Simulation summary

Formula, Symmetry, System, Theory, Remark, Result
bare hexagonal La2O3(0001), -, "O atom (in ClMoO2; bonded to Mo, and to La of the surface; one of 2 alike) of the adsorbed product of the step MoO2Cl2 → MoO2Cl* + Cl*, coverage 0.83 per nm²", r2SCAN ΔSCF on r2SCAN+rVV10 geometries, "not checked against measurements; the product may have lower forms; a little less sure, as it converged slowly", ΔBE(O 1s) vs. O bonded to Mo in MoO2Cl2(g) -4.07 eV; final-state contribution to the O 1s core-level shift relative to O bonded to Mo in gas-phase MoO2Cl2 -1.40 eV
amorphous Al2O3 on an amorphous In3GaZn2O8 substrate, -, O atom (bonded to 3 Al at 1.74 to 1.79 Å; 2.3 Å from the defect's centre; 5.2 Å into the amorphous Al2O3 from the interface) at an O vacancy (charge 0; 4.2 Å into the amorphous Al2O3 from the interface) in a stack, HSE06 ΔSCF, atoms' shifts narrowly missed their lab check; one small model of the interface; includes this model's interface dipole, O 1s XPS peak shift toward higher binding energy from the average position inside the amorphous In3GaZn2O8 before the defect is introduced 0.95 eV
amorphous ternary oxide containing indium and zinc in a mole ratio of 2 to 1, -, "O atom (neighbours Zn at 1.98 Å (which has 3 O), Zn at 2.09 Å (5 O), In at 2.20 Å (6 O), In at 2.23 Å (5 O); 2.45 Å from the defect) at an O vacancy (charge 0; the missing O was bonded to 3 In and 1 Zn; nearest metals In at 1.7 Å, Zn at 1.8 Å, In at 2.2 Å, In at 3.0 Å and In at 3.3 Å)", r2SCAN ΔSCF, not checked against measurements; a learned potential made the glass; it may ionize in a larger cell, "O 1s chemical shift in binding energy, referenced to the average of all O sites in the defect-free film -0.15 eV"
"InGaZnO4 (amorphous, quench rate = 3 K/ps)", -, "O atom (of a hydroxyl; neighbours Zn at 1.99 Å (which has 5 O), Zn at 2.00 Å (4 O), In at 2.24 Å (7 O); H at 0.984 Å; 0.98 Å from the defect) at interstitial H (charge -1; as a hydroxyl; nearest metals Ga at 2.4 Å, Zn at 2.5 Å, Zn at 2.6 Å, In at 2.7 Å and In at 2.8 Å)", r2SCAN ΔSCF, "a learned potential made the glass; metals trap two of the electrons, and in HSE06 such forms are almost never as stable as charge +1; includes a lasting rearrangement of the glass; without the cell's charged background, about 0.2 eV higher per unit of positive charge", "O 1s chemical shift in binding energy, referenced to the average of all O sites in the defect-free film 1.03 eV"
SiO2/Si(001) (model 2), -, O atom (bonded to 2 Si at 1.62 to 1.64 Å with an angle of 145°; 4.3 Å from the defect's centre; 0.9 Å into the amorphous SiO2 from the interface) at an O vacancy (charge 0; 0.9 Å into the Si from the interface) in a stack, r2SCAN ΔSCF on HSE06 geometries, atoms' shifts narrowly missed their lab check; one small model of the interface, O 1s XPS peak shift toward higher binding energy from the average position inside the amorphous SiO2 before the defect is introduced -0.46 eV
TiN(001)/amorphous HfO2/TiN(001) with an excess of 5.2 O atoms nm⁻², -, O atom (bonded to 5 Ti at 2.05 to 2.23 Å; 0.1 Å from the defect's centre; in the electrode's outer plane) at an N vacancy (in the electrode's outer plane) in a stack, r2SCAN ΔSCF, "atoms' shifts narrowly missed their lab check; one small model of the interface; the stack has a lower, rebuilt form; atoms move off their sites; the shift's zero is unsure by a few tenths of an eV", "O 1s BE shift (reference: mean peak position in defect-free amorphous HfO2, 3–5.5 Å from the metal) 0.77 eV"
amorphous In-Ga-Zn-O (In:Ga:Zn = 2:1:2), -, "O atom (neighbours Zn at 1.99 Å (which has 3 O), Zn at 2.00 Å (4 O), Zn at 2.01 Å (5 O), In at 2.27 Å (5 O); 2.97 Å from the defect) at an O vacancy holding one H (charge -1; as H on metal; the missing O was bonded to 1 In, 1 Ga and 1 Zn; nearest metals Ga at 1.9 Å, Zn at 1.9 Å, In at 2.2 Å, In at 3.5 Å and Ga at 3.5 Å)", HSE06 ΔSCF on r2SCAN geometries, "not checked against measurements; a learned potential made the glass; it may ionize in a larger cell; metals trap two of the electrons, and in HSE06 such forms are almost never as stable as charge +1; without the cell's charged background, about 0.2 eV higher per unit of positive charge", "O 1s chemical shift in binding energy, referenced to the average of all O sites in the defect-free film -0.16 eV"
"hydroxylated monoclinic HfO2(-111), with 2.3 terminal OH and 2.3 bridging OH per nm²", -, "O atom (bonded to C, and to Hf of the surface) of intact adsorbed MeCHO, coverage 0.76 per nm²", PBEsol ΔSCF on r2SCAN+rVV10 geometries, not checked against measurements; a bond of the surface opens, core-level O 1s binding-energy shift (relative to O bonded to C in gaseous MeCHO) -2.77 eV
amorphous HfO2 on an amorphous SiO2 substrate, -, O atom (bonded to 1 Si at 1.62 Å and 2 Hf at 2.18 to 2.21 Å; 0.6 Å into the amorphous SiO2 from the interface) in a stack, PBEsol ΔSCF on HSE06 geometries, atoms' shifts narrowly missed their lab check; one small model of the interface; includes this model's interface dipole, O 1s core-level shift with respect to the mean binding energy in the a-HfO2 interior 0.74 eV; initial-state ΔBE(O 1s) vs. mean line in the a-HfO2 interior 0.03 eV; final-state part of the O 1s CLS (vs. a-HfO2 interior mean) 0.71 eV
orthorhombic Hf0.5Zr0.5O2(100)/amorphous SiO2 stack, -, O atom (bonded to 2 Hf at 2.13 to 2.22 Å and 2 Zr at 2.20 to 2.26 Å; 4.9 Å from the defect's centre; 2.4 Å into the orthorhombic Hf0.5Zr0.5O2 from the interface) at an O vacancy (charge 0; 2.1 Å into the amorphous SiO2 from the interface) in a stack, HSE06 ΔSCF, atoms' shifts narrowly missed their lab check; one small model of the interface; the alloy is an ordered stand-in, O 1s binding energy shift with respect to the same atom without the defect -0.02 eV
amorphous Al2O3 on an amorphous InGaZnO4 substrate, -, O atom (bonded to 3 Al at 1.77 to 1.97 Å; 4.0 Å into the amorphous Al2O3 from the interface) in a stack, HSE06 ΔSCF, atoms' shifts narrowly missed their lab check; one small model of the interface; the band offset between the layers probably has the wrong sign, O 1s core-level shift with respect to the mean binding energy in the a-InGaZnO4 interior 1.03 eV
Si0.5Ge0.5(100)(2×1) surface with one hydrogen atom bonded to each end of every dimer, -, "O atom (in OH; bonded to H, and to Si of the surface; one of 2 alike) of reacted H2O2 (split into 2 × OH (on Si)), coverage = 0.82/nm2", HSE06 ΔSCF on r2SCAN+rVV10 geometries, not checked against measurements; one random arrangement of the alloy; other products may be lower, BE(O 1s) − BE(O 1s of O bonded to H and O in gaseous H2O2) -4.28 eV
monoclinic ZrO2, "P2_1/c, No. 14", "yttrium substitutional on zirconium, charge -1, atom: O with 2 Zr at 2.00 to 2.10 Å and 1 Y at 2.18 Å, 2.2 Å from the defect", PBEsol ΔSCF on r2SCAN geometries, such values missed their lab check, oxygen 1s core-electron binding energy minus its value at the same site in the defect-free lattice -0.45 eV; O 1s binding energy minus its site-averaged value in the defect-free lattice -0.67 eV
HfO2/SiO2/Si(110), -, "O atom (bonded to 2 Si at 1.62 to 1.65 Å with an angle of 138°; 3.3 Å from the defect's centre; 0.7 Å into the amorphous SiO2 from the Si/SiO2 interface at the channel's upper face) at a Si dangling bond (backed by three Si, a centre of the Pb family) (charge +1; 1.1 Å into the Si from the Si/SiO2 interface at the channel's upper face) in a stack", HSE06 ΔSCF, atoms' shifts narrowly missed their lab check; one small model of the interface, O 1s binding energy shift with respect to the same atom without the defect 0.37 eV
amorphous In-Ga-Zn-O (In:Ga:Zn = 1:3:6), -, "O atom (of a hydroxyl; neighbours Zn at 1.97 Å (which has 4 O), Zn at 2.18 Å (4 O), In at 2.20 Å (6 O); H at 0.974 Å; 0.97 Å from the defect) at interstitial H (charge -1; as a hydroxyl; nearest metals Zn at 2.5 Å, Zn at 2.6 Å, In at 2.7 Å, Ga at 3.0 Å and Zn at 3.0 Å)", HSE06 ΔSCF on r2SCAN geometries, "a learned potential made the glass; it may ionize in a larger cell; metals trap two of the electrons, and in HSE06 such forms are almost never as stable as charge +1; includes a lasting rearrangement of the glass; without the cell's charged background, about 0.2 eV higher per unit of positive charge", "O 1s chemical shift in binding energy, referenced to the average of all O sites in the defect-free film 1.19 eV"
GaN with SiO2 films on its polar faces, -, O atom (bonded to 1 Si at 1.64 Å and 2 Ga at 1.94 to 2.10 Å; 0.6 Å into the amorphous SiO2 from the interface at the Ga face (0001) of GaN) in a stack, PBEsol ΔSCF on HSE06 geometries, atoms' shifts narrowly missed their lab check; one small model of the interface, O 1s core-level shift with respect to the mean binding energy in the a-SiO2 interior -0.71 eV; initial-state ΔBE(O 1s) vs. mean line in the a-SiO2 interior 0.58 eV; final-state part of the O 1s CLS (vs. a-SiO2 interior mean) -1.29 eV
amorphous ZrO2 on amorphous SiO2, -, mean line of the regular O atoms inside the amorphous SiO2 in a stack, r2SCAN ΔSCF on HSE06 geometries, one small model of the interface; includes this model's interface dipole, O 1s core-level shift with respect to the mean binding energy in the a-ZrO2 interior 1.99 eV
amorphous ternary oxide containing indium and gallium in a mole ratio of 3 to 1, -, "O atom (of a hydroxyl; neighbours Ga at 1.90 Å (which has 3 O), In at 2.09 Å (6 O); H at 0.972 Å; 0.97 Å from the defect) at interstitial H (charge -1; as a hydroxyl; nearest metals Ga at 2.5 Å, In at 2.6 Å, In at 2.9 Å, Ga at 3.0 Å and In at 3.1 Å)", r2SCAN ΔSCF, "a learned potential made the glass; metals trap two of the electrons, and in HSE06 such forms are almost never as stable as charge +1; without the cell's charged background, about 0.2 eV higher per unit of positive charge", "O 1s chemical shift in binding energy, referenced to the average of all O sites in the defect-free film 1.56 eV"
clean (110)-oriented RuAl surface, -, "O atom (in C6H15O3Si; bonded to C and Si) of reacted Si(OEt)4 (split into C6H15O3Si (on Al and Ru) and C2H5O (on Al and Ru)), coverage = 1.00/nm2", r2SCAN ΔSCF on r2SCAN+rVV10 geometries, not checked against measurements; other products may be lower; the hole is probably overscreened in this small cell, "core-level O 1s binding-energy shift (relative to O bonded to C and Si in gaseous Si(OEt)4, after adding the adsorbate-free surface's work function) -0.70 eV; final-state (screening) part of the O 1s shift (relative to O bonded to C and Si in gaseous Si(OEt)4, after adding the adsorbate-free surface's work function) -1.99 eV"
amorphous In-Ga-Zn oxide (In:Ga:Zn = 5:1:3), -, "O atom (of a hydroxyl; neighbours Zn at 1.91 Å (which has 4 O), Zn at 1.97 Å (4 O), Zn at 2.12 Å (5 O); H at 1.007 Å; 1.01 Å from the defect) at interstitial H (charge -1; as a hydroxyl; nearest metals Zn at 2.5 Å, Zn at 2.6 Å, Zn at 2.6 Å, In at 2.9 Å and In at 2.9 Å)", r2SCAN ΔSCF, "a learned potential made the glass; metals trap two of the electrons, and in HSE06 such forms are almost never as stable as charge +1; includes a lasting rearrangement of the glass; without the cell's charged background, about 0.2 eV higher per unit of positive charge", "O 1s chemical shift in binding energy, referenced to the average of all O sites in the defect-free film 0.93 eV"
amorphous Al2O3 surface at a coverage of 7.2 OH per nm², -, "O atom (bonded to H and C; accepting an H bond from O, donating an H bond to O) of intact adsorbed acetylacetone (enol), coverage = 0.90/nm2", HSE06 ΔSCF on r2SCAN+rVV10 geometries, "not checked against measurements; one small patch, and a learned potential made the glass; the surface is metastable, as it has a lower form", core-level O 1s binding-energy shift (relative to O bonded to H and C in gaseous Hacac) 0.65 eV
SiO2-capped Si0.75Ge0.25(001) pseudomorphically strained to silicon, -, O atom (bonded to 2 Si at 1.61 Å with an angle of 157°; 3.5 Å from the defect's centre; 2.2 Å into the amorphous SiO2 from the interface) at a Si dangling bond (backed by three Si) with As in place of the Si (charge 0; 0.6 Å into the Si0.75Ge0.25 from the interface) in a stack, r2SCAN ΔSCF on HSE06 geometries, atoms' shifts narrowly missed their lab check; one small model of the interface; the alloy is an ordered stand-in, O 1s XPS peak shift toward higher binding energy from the average position inside the amorphous SiO2 before the defect is introduced -0.14 eV
low quartz (SiO2), -, "fluorine substitutional on oxygen paired with a boron substitutional on silicon, charge 0, atom: O with 1 B at 1.37 Å and 1 Si at 1.62 Å, 1.4 Å from the defect", HSE06 ΔSCF on r2SCAN geometries, such values missed their lab check, O 1s core-level shift relative to the perfect crystal -0.06 eV
cubic In2O3, -, "chlorine substitutional on oxygen, charge +1, atom: O with 4 In at 2.08 to 2.24 Å, 4.3 Å from the defect", PBEsol ΔSCF on r2SCAN geometries, such values missed their lab check, O 1s core-level shift relative to the perfect crystal 0.61 eV
amorphous Ga2O3, -, "O atom (neighbours Ga at 1.81 Å (which has 4 O), Ga at 1.81 Å (4 O); 2.89 Å from the defect) at an O vacancy (charge 0; the missing O was bonded to 3 Ga; nearest metals Ga at 1.4 Å, Ga at 1.5 Å, Ga at 2.3 Å, Ga at 3.2 Å and Ga at 3.6 Å)", LAK ΔSCF on r2SCAN geometries, not checked against measurements; a learned potential made the glass, "O 1s chemical shift in binding energy, referenced to the average of all O sites in the defect-free film -0.76 eV"
β-Si3N4(0001) termination carrying 6.0 NH2 + 6.0 NH per nm², -, "O atom (in C4H10AlO; bonded to C and Al; accepting 3 H bonds from N) of the adsorbed product of the step N-H* + AlMe2(OiPr) → N-AlMe(OiPr)* + CH4, coverage = 0.67/nm2", PBEsol ΔSCF on r2SCAN+rVV10 geometries, not checked against measurements; the product may have lower forms, shift in oxygen 1s binding energy from that of oxygen bonded to carbon and aluminum in dimethylaluminium isopropoxide vapour -2.03 eV
wurtzite ZnO, P63mc, "Sb on Zn's site, charge +3, atom: O with 1 Sb at 1.93 Å and 3 Zn at 2.08 to 2.16 Å, 1.9 Å from the defect", PBEsol ΔSCF on r2SCAN geometries, such values missed their lab check, O 1s core-level shift relative to the perfect crystal 2.12 eV
amorphous In-Ga oxide (In:Ga = 2:1), -, "O atom (of a hydroxyl; neighbours In at 2.10 Å (which has 6 O), In at 2.17 Å (5 O); H at 0.966 Å; 0.97 Å from the defect) at interstitial H (charge -1; as a hydroxyl; nearest metals In at 2.4 Å, In at 2.5 Å, In at 2.6 Å, Ga at 2.8 Å and In at 3.1 Å)", r2SCAN ΔSCF, "a learned potential made the glass; the structure isn't a minimum in HSE06; it may ionize in a larger cell; metals trap two of the electrons, and in HSE06 such forms are almost never as stable as charge +1; without the cell's charged background, about 0.2 eV higher per unit of positive charge", "O 1s chemical shift in binding energy, referenced to the average of all O sites in the defect-free film 0.23 eV"
"bare CoSi2(111), ending in a Si-Co-Si trilayer", -, "O atom (bonded to H and Si, and to Si of the surface) of intact adsorbed SiMe3(OH), coverage 0.91 per nm²", RPBE ΔSCF on r2SCAN+rVV10 geometries, not checked against measurements, "core-level O 1s binding-energy shift (relative to O bonded to H and Si in gaseous SiMe3(OH), after adding the adsorbate-free surface's work function) 0.22 eV"
amorphous ZrO2 on an amorphous Al2O3 substrate, -, O atom (bonded to 4 Zr at 2.12 to 2.29 Å; 4.4 Å into the amorphous ZrO2 from the interface) in a stack, r2SCAN ΔSCF on HSE06 geometries, atoms' shifts narrowly missed their lab check; one small model of the interface, O 1s core-level shift with respect to the mean binding energy in the a-ZrO2 interior 0.26 eV
clean (110)-oriented NiAl surface, -, "O atom (bonded to S, and to Al of the surface) of intact adsorbed SO2, coverage = 1.08/nm2", r2SCAN ΔSCF on r2SCAN+rVV10 geometries, not checked against measurements, "O 1s binding energy shift relative to O bonded to S in gas-phase SO2 (work function of the adsorbate-free surface added) -4.15 eV; O 1s CLS in the initial-state approximation, relative to O bonded to S in gas-phase SO2, after addition of the adsorbate-free slab's work function -0.68 eV; final-state contribution to the O 1s core-level shift relative to O bonded to S in gas-phase SO2, with the work function of the adsorbate-free surface added -3.47 eV"
amorphous In-Ga-Zn oxide (In:Ga:Zn = 1:1:4), -, hydroxyl's O at an O vacancy holding two H (charge +2), r2SCAN ΔSCF, "a learned potential made the glass; without the cell's charged background, about 0.2 eV higher per unit of positive charge", "mean shift in O 1s core-electron binding energy (ΔCEBE) across 4 sites, measured from the oxygen average in the defect-free film 1.43 eV; O 1s core-level binding energy shift relative to the O average in the defect-free film (minimum over 4 sites) 0.85 eV; O 1s BE shift vs. the defect-free film's O mean (highest of 4 sites) 1.75 eV"